Calculated properties

crystal, space group, functional, hole effective mass mh* harmonically averaged over directions [m₀], Voigt–Reuss–Hill shear modulus [GPa], aggregate Young's modulus Y (VRH) [GPa], frequency of the highest optical mode at Γ in the computed cell [cm^-1], formation energy referenced to the C2/c phases of Ca2TaN3 and Ca2SbN3 [meV/atom], Hill-averaged Poisson ratio
monoclinic Ca4TaSbN6, "C2, no. 5", PBEsol, 0.483, 45.71, 121.0, 755.0, 34.29, 0.324